DFT results

crystal; system; method; remark; result
low-density non-crystalline InGaZnO4 (mass density 5.53 g/cm³); O atom (bonded to 1 In, 1 Ga and 1 Zn at 1.81 to 2.16 Å), undefected host, quenched structure no. 7; HSE06 on r2SCAN geometries; "such values missed their lab check; a learned potential made the glass"; nuclear quadrupole coupling constant C_Q of ¹⁷O 5.65 MHz
amorphous In-Ga-Zn oxide (In:Ga:Zn = 1:3:2); O atom (bonded to 1 In and 3 Zn at 1.99 to 2.11 Å), defect-free, quenched sample 5; LAK on r2SCAN geometries; "such values missed their lab check; a learned potential made the glass"; nuclear quadrupole coupling constant C_Q of ¹⁷O -2.39 MHz
indium zinc oxide (amorphous, 1 In per 3 Zn); "O atom (bonded to 4 Zn; 2.83 Å from the defect) at an O vacancy holding one H (charge -1; as H on metal; the missing O was bonded to 1 In and 3 Zn; nearest metals Zn at 1.5 Å, Zn at 1.8 Å, In at 2.0 Å, Zn at 2.5 Å and Zn at 3.1 Å)"; LAK on r2SCAN geometries; "such values missed their lab check; a learned potential made the glass; it may ionize in a larger cell; metals trap two of the electrons, and in HSE06 such forms are almost never as stable as charge +1"; nuclear quadrupole coupling constant C_Q of ¹⁷O -1.21 MHz
In-Ga-Zn oxide (amorphous, 2:1:2 metal atomic ratio); O atom (bonded to 4 In at 2.11 to 2.46 Å), undefected host, quenched structure no. 2; r²SCAN; "such values missed their lab check; a learned potential made the glass"; "nuclear quadrupole coupling constant C_Q of ¹⁷O -2.47 MHz; asymmetry parameter of the nuclear quadrupole interaction 0.35"
In-Ga-Zn oxide (amorphous, 2:2:1 metal atomic ratio); O atom (bonded to 2 In and 1 Ga at 1.85 to 2.14 Å), undefected host, quenched structure no. 7; r²SCAN; "such values missed their lab check; a learned potential made the glass"; "nuclear quadrupole coupling constant C_Q of ¹⁷O 6.24 MHz; asymmetry parameter of the nuclear quadrupole interaction 0.21"
amorphous In-Ga-Zn oxide (In:Ga:Zn = 2:1:1); "O atom (bonded to 2 In and 1 Ga; 2.26 Å from the defect) at an O vacancy holding two H (charge +2; as one H on metal and a hydroxyl; the missing O was bonded to 4 In; nearest metals In at 2.0 Å, In at 2.3 Å, In at 2.4 Å, In at 2.7 Å and In at 3.6 Å)"; r²SCAN; "such values missed their lab check; a learned potential made the glass"; "nuclear quadrupole coupling constant C_Q of ¹⁷O 4.85 MHz; asymmetry parameter of the nuclear quadrupole interaction 0.38"
In-Ga-Zn oxide (amorphous, 4:2:3 metal atomic ratio); "O atom (bonded to 2 In and 2 Zn; 3.74 Å from the defect) at an O vacancy holding two H (charge +2; as one H on metal and a hydroxyl; the missing O was bonded to 2 In and 2 Ga; nearest metals Ga at 1.8 Å, Ga at 2.2 Å, In at 2.4 Å, In at 2.5 Å and Zn at 3.5 Å)"; HSE06 on r2SCAN geometries; "such values missed their lab check; a learned potential made the glass"; nuclear quadrupole coupling constant C_Q of ¹⁷O 3.09 MHz
amorphous Ga-Zn oxide (Ga:Zn = 1:5); "O atom (bonded to 3 Zn; 3.96 Å from the defect) at interstitial H (charge -1; as H on metal; nearest metals Ga at 1.6 Å, Zn at 2.0 Å, Zn at 2.8 Å, Zn at 2.9 Å and Zn at 3.1 Å)"; LAK on r2SCAN geometries; "such values missed their lab check; a learned potential made the glass; usually not the lowest form at this charge; includes a lasting rearrangement of the glass"; nuclear quadrupole coupling constant C_Q of ¹⁷O 3.96 MHz
amorphous In-Ga-Zn oxide (In:Ga:Zn = 1:1:2); O atom (bonded to 4 Zn at 1.89 to 2.10 Å), defect-free, quenched sample 6; HSE06 on r2SCAN geometries; "such values missed their lab check; a learned potential made the glass"; nuclear quadrupole coupling constant C_Q of ¹⁷O -2.19 MHz
In-Ga-Zn oxide (amorphous, 3:2:1 metal atomic ratio); "O atom (bonded to 1 In and 2 Ga; 3.27 Å from the defect) at an O vacancy holding one H (charge -1; as H on metal; the missing O was bonded to 2 In, 1 Ga and 1 Zn; nearest metals Ga at 2.1 Å, In at 2.1 Å, Zn at 2.4 Å, In at 2.5 Å and In at 3.6 Å)"; HSE06 on r2SCAN geometries; "such values missed their lab check; a learned potential made the glass; metals trap two of the electrons, and in HSE06 such forms are almost never as stable as charge +1; includes a lasting rearrangement of the glass"; nuclear quadrupole coupling constant C_Q of ¹⁷O 4.31 MHz
In-Ga-Zn oxide (amorphous, 1:2:1 metal atomic ratio); O atom (bonded to 2 Ga and 1 Zn at 1.84 to 1.98 Å), undefected host, quenched structure no. 2; r2SCAN with semicore states; "such values missed their lab check; a learned potential made the glass"; nuclear quadrupole coupling constant C_Q of ¹⁷O 5.21 MHz
amorphous In-Ga-Zn oxide (In:Ga:Zn = 3:1:1); "O atom (bonded to 3 In and 1 Zn; 3.84 Å from the defect) at an O vacancy holding one H (charge +1; as H on metal; the missing O was bonded to 1 In and 3 Zn; nearest metals In at 2.0 Å, Zn at 2.1 Å, Zn at 2.2 Å, Zn at 2.7 Å and Zn at 3.2 Å)"; r²SCAN; "such values missed their lab check; a learned potential made the glass"; "nuclear quadrupole coupling constant C_Q of ¹⁷O -3.14 MHz; asymmetry parameter of the nuclear quadrupole interaction 0.46"
amorphous In-Zn oxide (In:Zn = 5:1); O atom (bonded to 3 In and 1 Zn at 2.05 to 2.19 Å), defect-free, quenched sample 2; r2SCAN with semicore states; "such values missed their lab check; a learned potential made the glass"; nuclear quadrupole coupling constant C_Q of ¹⁷O -1.62 MHz
amorphous In-Ga oxide (In:Ga = 2:1); "O atom (bonded to 2 In and 1 Ga; 2.76 Å from the defect) at an O vacancy (charge 0; the missing O was bonded to 2 In and 1 Ga; nearest metals In at 1.5 Å, In at 1.8 Å, Ga at 1.9 Å, Ga at 3.5 Å and In at 3.6 Å)"; r²SCAN; "such values missed their lab check; a learned potential made the glass"; "nuclear quadrupole coupling constant C_Q of ¹⁷O 4.06 MHz; asymmetry parameter of the nuclear quadrupole interaction 0.15"
gallium zinc oxide (amorphous, 1 Ga per 1 Zn); "O atom (bonded to 3 Zn; 3.87 Å from the defect) at an O vacancy holding two H (charge 0; as two H on metals; the missing O was bonded to 2 Ga and 1 Zn; nearest metals Ga at 1.8 Å, Zn at 1.9 Å, Ga at 2.2 Å, Zn at 3.2 Å and Ga at 3.2 Å)"; LAK on r2SCAN geometries; "such values missed their lab check; a learned potential made the glass"; nuclear quadrupole coupling constant C_Q of ¹⁷O 4.33 MHz
In-Ga-Zn oxide (amorphous, 3:1:2 metal atomic ratio); "O atom (bonded to 3 Ga; 3.70 Å from the defect) at interstitial H (charge +1; as a hydroxyl; nearest metals Zn at 2.4 Å, In at 2.5 Å, In at 2.7 Å, Ga at 3.0 Å and In at 3.0 Å)"; HSE06 on r2SCAN geometries; "such values missed their lab check; a learned potential made the glass"; nuclear quadrupole coupling constant C_Q of ¹⁷O 6.33 MHz